Simulation summary

1. Cu2ZnSiTe2Se2 (space group Fmm2): r2SCAN meta-GGA occupied Te 5s band centre relative to the VBM -11.98 eV, electron occupation of the 5p subshell per tellurium atom 4.6, occupied Te 5p band centre relative to the VBM -3.49 eV, electron occupation of the 4p subshell per selenium atom 4.8, occupied Se 4p band centre relative to the VBM -4.13 eV